r2SCAN meta-GGA gives CaCu$_{2}$Si [P6$_{3}$/mmc] a compression modulus of 74 GPa.